Simulation summary

According to r2SCAN+rVV10, Ca3Y4Te5Br8 (C2/m) has a ρ of 4.28 g/cm3, a formation energy with respect to competing phases of 44 meV/atom and a cohesive energy of 4.40 eV per atom.

At the PBE level, Mn2BS4 (Fd-3m) shows a calculated electronic band gap of 0.00 eV.

At the r2SCAN+rVV10 level, KBaP (F-43m) shows a ρ of 3.14 g/cm3 and a cohesive energy of 3.11 eV per atom.

According to r2SCAN, BeBO2F (Pna2_1) has an optical dielectric constant calculated with r2SCAN of 2.42.

At the r2SCAN level, double perovskite Sr2CrOsO6 (Fm-3m) shows a ρ of 7.18 g/cm3, a formation energy with respect to competing phases of -74 meV/atom and a cohesive energy of 5.65 eV per atom.

According to the RPA on formation and cohesion (on PBEsol's orbitals), Ni2CuSn (Fm-3m) (remark: from white Sn) has a RPA formation energy of -0.18 eV per atom.

According to r2SCAN, Nb2WB2 (Cmmm) has an average volume per atom of 12.3 A^3/atom.

At the r2SCAN level, Sr5Co2Fe2O11 (I4/mmm) shows a maximum local magnetic moment of 3.53 Bohr magnetons, a net magnetization of 0.00 T and an energetic preference for ferromagnetism over the lowest-lying alternative ordering of -311 meV per magnetic atom.

According to PBE, YInF6 (Imma) has an average volume per atom of 24.2 A^3/atom.

According to HSE06, Li7NbO6 (R3) has a calculated direct band gap of 5.61 eV.

At the r2SCAN level, CeNi5Si3 (Cmcm) shows a heat of formation of -0.69 eV per atom.

When Sb2S3 (Pnma) is measured, the band gap is 1.62 eV. According to r2SCAN+rVV10, orthorhombic Sb2S3 has a calculated electronic band gap of 1.47 eV.

According to r2SCAN, HfCoSn (P-62m) (no spin) has a ρ of 11.57 g/cm3, a cohesive energy of 5.13 eV per atom and a density of states at the Fermi level of 0.29 per eV per atom.

According to r2SCAN+U, LiFe4RuO8 (C2/m) has a ρ of 5.21 g/cm3.

At the r2SCAN level, CaIr (Pm-3m) shows a modulus of rigidity (G) of 34 GPa and a Young's modulus E of 91 GPa.

At the r2SCAN+U+rVV10 level, V3TeCl7 (P3m1) shows a calculated electronic band gap of 1.06 eV.

At the PBEsol+DMFT at 600 K with a fixed double counting level, YCoNi4 (Pmc21) (double counting: fixed, kelvin: 600) shows a magnetic-ion share of the DMFT DOS at the gap edge where that share is smaller (0 if gapless or if a wide band sets the gap) of 0.0 %.

According to PBE, NaB6 (Pm-3m) has an average volume per atom of 10.3 A^3/atom.

At the r2SCAN level, RbBi2F7 (R-3m) shows an average volume per atom of 17.6 A^3/atom.

At the PBE level, K2Cu2SnSe4 (Ibam) shows a net magnetization of 0.00 μ_B/atom.

According to r2SCAN+rVV10, BaSiS3 (P2_12_12_1) has a ρ of 3.41 g/cm3, a formation energy with respect to competing phases of 16 meV/atom and a cohesive energy of 4.82 eV per atom.

According to r2SCAN, LiTi3O5 (Cm) has a formation energy with respect to competing phases of 21 meV/atom and a density of states at the Fermi level of 0.26 per eV per atom.

At the r2SCAN level, BaCu2PdO4 (P4/mmm) shows a heat of formation of -1.19 eV per atom.

At the PBE level, RhRuS3 (R32) shows a heat of formation of -0.42 eV per atom.